At the r2SCAN+rVV10 level, the reaction Al-O + H2O → Al-OH + H-O of one molecule with one Al-O bond in amorphous phase of LaAlO3 (in the reacted configuration of a chosen 1.73 Å Al–O bond whose attacked Al is bonded to 4 O and whose leaving O is bonded to 2 Al and 2 La at 84°, 118° and 131° to it) (remark: a learned potential made the glass; other bonds change too; the attacked bond doesn't fully break) shows a Bader atomic charge Q of the attacked aluminum centre of 2.50 e, a net Bader charge on the departing O of -1.54 e, an atoms-in-molecules (AIM) net charge of the molecule's oxygen of -1.39 e and a transferred-H Bader charge of 0.64 e.